Calculated properties

Compound	Case	Functional	Remark	Initial-state part of the N 1s shift (relative to N bonded to 2 C and Zr in gaseous ZrCp(NMe2)3, after adding the adsorbate-free surface's work function) [eV]
clean TiN(100) slab	N atom (bonded to 2 C and Zr, and to Ti of the surface; N-C 1.46 to 1.47 Å, N-Zr 2.33 Å, N-surface Ti 2.26 Å; one of 2 alike) of intact adsorbed ZrCp(NMe2)3, surface coverage 0.86 nm⁻²	r²SCAN ΔSCF on r²SCAN+rVV10 geometries	not checked against measurements	0.76